Rh interstitial in a-Ta2O5, q = 0, mean over supercells; DD-PBE0 on r2SCAN geometries (remark: not checked against measurements; a learned potential made the glass); barrier to migrate 10 Å from its lowest site: 1.18 eV
clean (10-10)-oriented AlN surface, reaction SiH4(g) → SiH3* + H* (dissociative adsorption; SiH3 goes to the Al atom and H to the N atom) at two top atoms that face each other across a trough (bare Al and bare N), surface cell area 1.23 nm²; rev-vdW-DF2//r2SCAN+rVV10 (remark: r2SCAN+rVV10 missed its lab check on barriers); activation barrier (from the adsorbed state): 0.51 eV; transition-state energy (relative to the separated reactants): 0.04 eV; reverse barrier: 1.50 eV
interfacial diffusion of Co at the Cu(111)/α-Al2O3(0001) coincidence interface with Al termination, domain-matched at 13:4 surface unit cells, 13.9° twist, Al2O3 carrying strains of -4.2% and -4.2%; DFT (PBEsol) (remark: the same calculation in r2SCAN missed its lab check; an idealized interface; the cell's two interfaces act on each other across the thin layer); migration barrier of the pair of substitutional Co and a vacancy on Cu sites (along [-101]): 1.79 eV; migration barrier of the pair of substitutional Co and a vacancy on Cu sites (along [1-21]): 1.79 eV; migration barrier of the Co interstitial or interstitialcy (along [-101]): 1.35 eV; migration barrier of the Co interstitial or interstitialcy (along [1-21]): 1.35 eV
β-Si3N4(10-10) with respective NH2 and NH surface densities of 4.5 and 4.5 nm⁻², reaction N-H* + WF6 → N-WF5* + HF (first ligand exchange), 1.32 nm² surface cell; transition-state theory on rev-vdW-DF2//r2SCAN+rVV10 (remark: r2SCAN+rVV10 missed its lab check on barriers; other bonds change too); log10 of the rate of crossing the barrier in s⁻¹ (from the gas at 1 Torr, per free site, 200 °C): 3.1; log10 of the rate of crossing the barrier in s⁻¹ (from the gas at 1 Torr, per free site, 300 °C): 2.6; log10 of the rate of crossing the barrier in s⁻¹ (from the gas at 1 Torr, per free site, 400 °C): 2.4; log10 of the rate constant of crossing the barrier in s⁻¹ (from the adsorbed state, 100 °C): 3.6; log10 of the rate constant of crossing the barrier in s⁻¹ (from the adsorbed state, 200 °C): 5.6; log10 of the rate constant of crossing the barrier in s⁻¹ (from the adsorbed state, 300 °C): 7.0
the gas-phase dissociative ionization e⁻ + Ti(NMe2)2(OH)2 → Ti(NMe2)(OH)2 + NMe2⁺ (rearranged) + 2 e⁻; r2SCAN-D4//ωB97X-D3(BJ) (remark: not checked against measurements); thermochemical threshold energy at 0 K: 9.08 eV
reaction of Ta(CH3)3Cl2 with HCl to form Ta(CH3)2Cl3 and CH4 in the gas phase; PW6B95-D3(BJ)//ωB97X-D3(BJ) (remark: the same calculation in ωB97M-V missed its lab check on activation energies); activation enthalpy at 298 K (from separated reactants, singlet path): 27.6 kJ/mol
m-HfO2, Y–Mg defect pair (Y_Hf–Mg_Hf), charge 0, spin 1/2, about C1 symmetry, nucleus: Hf with 7 O at 2.09 to 2.26 Å, 3.1 Å from the atom with the most spin; r2SCAN on HSE06 geometries; net spin on the atom (in its Voronoi cell): -0.006 electrons
4H-SiC, N–As defect pair (N_C–As_Si), most stable configuration of each charge state; DFT (r2SCAN) (remark: the pair may not be bound; not checked against measurements); relaxation volume (charge +2, Fermi level at the valence band top): 0.1 Å³; relaxation volume (charge +2, Fermi level at the conduction band bottom): 0.8 Å³; slope of the formation energy with tensile biaxial strain in the (001) plane (charge +2, Fermi level at the valence band top): -76 meV/%; slope of the formation energy with tensile strain under uniaxial stress along [100] (charge +2, Fermi level at the valence band top, minimum over orientations): -32 meV/%; slope of the formation energy with tensile strain under uniaxial stress along [100] (charge +2, Fermi level at the valence band top, maximum over orientations): -27 meV/%
amorphous SiO2 with 4.1 OH per nm², band of the O-C stretch of CH3 bonded to O (one mode per cell) at the reacting site after the step O-H* + SiMe3(OMe) → O-SiMe2(OMe)* + CH4, 1.5 nm² cell; r2SCAN+rVV10 (remark: one small patch, and a learned potential made the glass; the product may have lower forms); mean length of the stretching bonds: 1.434 Å; Cartesian force constant between the bond's two atoms (along the bond): 19.7 eV/Å²; share of the named motion in the band: 62 %
the aqueous cleavage of the Si-O bond of Si(OSiH3)(OH)2-OSiH3 (a cluster model of SiO2) by H3PO4, 2 further explicit waters, etchant at 1 mol/L, associative path; LC-ωPBE-D3(BJ)/SMD//B3LYP-D4 (remark: this method missed its lab check; in ωB97M-V/SMD it lies below a neighboring minimum, so is no barrier from that side); Gibbs energy of the third transition state relative to the separated reactants (Si-O breaks, 25 °C): 57.9 kJ/mol
short-circuited Rh(001)/PbTiO3(001)/Rh(001) capacitor with a tetragonal P4mm film, film of 16 cation layers, bottom termination TiO2, top termination PbO, face-centred cubic Rh electrodes matched to the film lattice, ideal abrupt interfaces, single-domain, P directed toward the bottom interface; r2SCAN+rVV10 (remark: the same calculation in HSE06 missed its lab check; carriers spilled into the film in r2SCAN+rVV10, so barriers and fields reflect a pinned band edge, not the interface); electron barrier (interface that the polarization points away from): 0.92 eV; electron barrier (interface that the polarization points toward): -0.40 eV; hole barrier (interface that the polarization points away from): 1.05 eV; hole barrier (interface that the polarization points toward): 2.37 eV
WN (space group Pm-3m), Sn at the W position (Sn_W), chemical-potential range limited by precipitation of the pure elements or by vacancies forming spontaneously, without other compounds as competing phases; PBEsol on r2SCAN geometries (remark: not checked against measurements); solution energy (W-rich, Sn from bulk Sn): 4.13 eV; solution energy (N-rich, Sn from bulk Sn): 3.04 eV